crystal; case; method; remark; log10 of the defect's diffusivity in cm²/s (charge +2, at 100 °C); log10 of the defect's diffusivity in cm²/s (charge +2, at 200 °C)
oxygen vacancy (V_O) in a-In2O3; mean over samples; HSE06 + transition-state theory with r2SCAN prefactors; "a learned potential made the glass; not checked against measurements; some of HISS's saddles weren't converged"; -17.4; -13.9